We ran r²SCAN+rVV10 on the reaction Al* + 3 F* + 3 Zn(C2H5)2(g) → Al vacancy + Al(C2H5)3(g) + 3 ZnF(C2H5)(g) at a top Al atom (originally bonded to 5 F) on (11-20) facet of α-AlF3 (1.39 nm² slab cell) (remark: this method missed its lab check on which materials etch) and found that its ΔE_rxn per atom removed (overall reaction) is 6.59 eV. When the reaction Ga* + 3 F* + 2 iPrOH(g) → Ga vacancy + GaF(OiPr)2(g) + 2 HF(g) at a top Ga atom (originally bonded to 5 F) on GaF3(01-12) at its fivefold site (2.01 nm² cell) is calculated with RPBE//r²SCAN+rVV10 (remark: r2SCAN+rVV10 missed its lab check on which materials etch), the ΔE_rxn per atom removed (overall reaction) is 2.88 eV. We ran HSE06-D3(BJ)//r²SCAN+rVV10 on the reaction Zr* + 4 F* + 4 CH4(g) → Zr vacancy + Zr(CH3)4(g) + 4 HF(g) at a top Zr atom (originally bonded to 6 F; already out on the surface, 6.4 Å from its lattice site) on F-terminated m-ZrO2(-111) (18.0 F nm⁻²) (rebuilt surface, 1.33 nm² simulation cell) (remark: r2SCAN+rVV10 missed its lab check on which materials etch; the surface has many rebuilt forms, and lower ones may exist; the surface is metastable, as it has a lower form) and found that its ΔE_rxn per atom removed (overall reaction) is 11.98 eV. When the reaction Sc* + 3 F* + HNMe2(g) → Sc vacancy + ScF2(NMe2)(g) + HF(g) at a top Sc atom (originally bonded to 6 F) on ScF3(100) (6-fold coordinated site) (1.62 nm² slab cell) is calculated with HSE06-D3(BJ)//r²SCAN+rVV10 (remark: r2SCAN+rVV10 missed its lab check on which materials etch; includes a rearrangement of the surface; the vacancy's form may be peculiar to r2SCAN+rVV10), the ΔE_rxn per atom removed (overall reaction) is 6.24 eV.